Simulation summary

[DFT-LDA] FeCu7 (Fm-3m) (remark: not the ground state; doubtful: it includes the strain energy of another functional's geometry): heat of formation = 0.14 eV atom⁻¹
[r²SCAN] orthorhombic Hf3Ge4 (#63): electronic density of states near the Fermi level (within about 0.4 eV) = 0.350 states/eV per atom
[PBEsol+DMFT] tetragonal FePt5Zn4 (#123): maximum PM-phase persistent d-shell moment = 2.709 Bohr magnetons, largest instantaneous d-shell moment m_inst = 2.877 Bohr magnetons
[PET-OMat-S (machine-learned potential)] hexagonal Mn6NiBi2 (#189) (remark: not the ground state): atomic volume = 18.2 Å3/atom
[MVS] MnIrCoSn (F-43m), +2% uniaxial strain along [110]: magnetic moment per atom = 1.28 μ_B/atom
[r²SCAN] cubic YPdAu4 (#216): atomic volume = 19.1 Å3/atom
[GGA-PBEsol] rhombohedral Hf2GaC (#160), at 4 GPa (remark: doubtful: the average over energy may be far from the value at the Fermi level itself, and can even change the other way): electronic density of states near the Fermi level (within about 0.2 eV) = 0.277 states/eV per atom
[rev-vdW-DF2] monoclinic CrPTe3 (#12): electronic density of states near the Fermi level (within about 0.2 eV) = 0.364 states/eV per atom, spin polarization near the Fermi level = -3.19 %, largest local magnetic moment (spin contribution) = 2.810 Bohr magnetons
[SevenNet-l3i5 (machine-learned potential)] SrGeF (R-3m): polycrystalline shear modulus in the Voigt-Reuss-Hill approximation = 17.98 GPa, VRH-averaged elastic modulus E = 47.39 GPa, Poisson's ratio (Voigt–Reuss–Hill average) = 0.318, longitudinal sound velocity vl (polycrystalline) = 3.845 km/s, transverse elastic wave velocity in the polycrystal = 1.988 km/s, θD^el = 237.2 K
[GGA-PBEsol] rhombohedral Ga3Al5P7As (#160), -1.5% (0001) biaxial strain: calculated bandgap energy = 1.10 eV
[rev-vdW-DF2] monoclinic Hf2NbTe6 (#12): heat of formation = -0.65 eV atom⁻¹
[TM] hexagonal La6CuAuAl6Si4 (#189): calculated bandgap energy = 0.00 eV
[GGA-PBEsol] cubic TaAu3 (#225): heat of formation = 0.00 eV atom⁻¹
[r2SCAN+D3(BJ)-ATM] monoclinic C7H4BrNSe (#4): conduction-band effective mass = 2.13 m₀
[GW (G0W0 from HSE06)] Cs2K2HfS4 (C222): calculated bandgap energy = 4.70 eV
[GGA-PBEsol] Bi2YInO6 (Pc), +2.4% biaxial strain in the (001) plane (remark: doubtful): hole effective mass (harmonic mean over directions) = 1.949 m₀